When Ag2GeO3 (P212121) is calculated with DFT (r2SCAN), the theoretical density is 6.50 g/cm^3, the energy above the convex hull of competing phases is 15 meV/atom and the cohesion energy is 4.00 eV atom⁻¹. When monoclinic Pt$_{2}$TiO$_{6}$ (C2/m) is calculated with r2SCAN+U, the theoretical density is 8.79 g/cm^3 and the energy above the convex hull of competing phases is 35 meV/atom. We ran r2SCAN+rVV10 on arsenolite (As$_{4}$O$_{6}$) and found that its theoretical density is 4.03 g/cm^3, its energy above the convex hull of competing phases is 8 meV/atom and its cohesion energy is 4.23 eV atom⁻¹. When it is measured, the density is 3.86 g/cm³ (arsenolite, 298 K) and the cohesive energy is 4.1007 eV per atom (arsenolite, 0 K). We ran DFT (r2SCAN) on Ti4NbO5 (P4/mmm) and found that its theoretical density is 5.30 g/cm^3, its cohesion energy is 6.52 eV atom⁻¹ and its electronic DOS g(E$_{F}$) is 0.512 per eV per atom. When tetragonal MgGeN$_{2}$ (P4$_{1}$2$_{1}$2) is calculated with DFT (r2SCAN), the theoretical density is 4.28 g/cm^3, the energy above the convex hull of competing phases is 37 meV/atom and the cohesion energy is 4.49 eV atom⁻¹. As measured, MgGeN2 (Pna21) has a density of 4.41 g/cm³ (X-ray density, X-ray powder diffraction). We ran DFT (r2SCAN) on tetragonal Be$_{3}$SiAs$_{2}$Te$_{2}$ (P-4m2) and found that its theoretical density is 4.62 g/cm^3, its energy above the convex hull of competing phases is 19 meV/atom and its cohesion energy is 3.65 eV atom⁻¹. We ran DFT (r2SCAN) on ZnAl3SiN5 (Cm) and found that its theoretical density is 3.91 g/cm^3, its energy above the convex hull of competing phases is 69 meV/atom and its cohesion energy is 5.38 eV atom⁻¹. When cubic NaBi$_{3}$ (Pm-3m) is calculated with r2SCAN+rVV10, the theoretical density is 9.16 g/cm^3, the energy above the convex hull of competing phases is 74 meV/atom, the cohesion energy is 2.31 eV atom⁻¹ and the electronic DOS g(E$_{F}$) is 0.57 per eV per atom. When rhombohedral NaMo$_{3}$Tc$_{3}$Te$_{3}$Se$_{3}$S$_{2}$ (R3) is calculated with r2SCAN+rVV10, the theoretical density is 6.56 g/cm^3, the energy above the convex hull of competing phases is -15 meV/atom and the cohesion energy is 4.72 eV atom⁻¹. We ran DFT (r2SCAN) on BaO (P63/mmc) and found that its theoretical density is 5.12 g/cm^3, its energy above the convex hull of competing phases is 42 meV/atom and its cohesion energy is 5.16 eV atom⁻¹. In experiments on BaO (Fm-3m), the cohesive energy is 5.09 eV per atom. In experiments on BaO (rock salt, Fm-3m), the density is 5.992 g/cm³ (298 K, X-ray density). When monoclinic SnNb$_{2}$Te$_{4}$ (P2$_{1}$/c) is calculated with r2SCAN+rVV10, the theoretical density is 6.91 g/cm^3, the energy above the convex hull of competing phases is -40 meV/atom and the cohesion energy is 4.38 eV atom⁻¹. We ran r2SCAN+rVV10 on monoclinic AsPo$_{2}$ (P2$_{1}$/c) and found that its theoretical density is 8.27 g/cm^3, its energy above the convex hull of competing phases is 111 meV/atom and its cohesion energy is 2.55 eV atom⁻¹. We ran DFT (r2SCAN) on Pb6ZrO8 (P21/c) and found that its theoretical density is 7.96 g/cm^3, its energy above the convex hull of competing phases is 43 meV/atom and its cohesion energy is 4.73 eV atom⁻¹. We ran DFT (r2SCAN) on hexagonal VN (P6$_{3}$mc) and found that its theoretical density is 5.11 g/cm^3, its energy above the convex hull of competing phases is 389 meV/atom, its cohesion energy is 5.70 eV atom⁻¹ and its electronic DOS g(E$_{F}$) is 0.45 per eV per atom. In experiments on VN (NaCl type, Fm-3m), the cohesive energy is 6.395 eV per atom. In experiments on VN (cubic, Fm-3m), the density is 6.04 g/cm³. We ran DFT (r2SCAN) on wurtzite Ge$_{0.5}$Si$_{0.5}$ (P6$_{3}$mc) and found that its theoretical density is 3.93 g/cm^3, its energy above the convex hull of competing phases is 28 meV/atom and its cohesion energy is 4.25 eV atom⁻¹. We ran r2SCAN+rVV10 on tetragonal CdAs$_{2}$ (I4$_{1}$22) and found that its theoretical density is 5.83 g/cm^3 and its cohesion energy is 2.62 eV atom⁻¹. In the lab, it shows a density of 5.64 g/cm³ (tetragonal).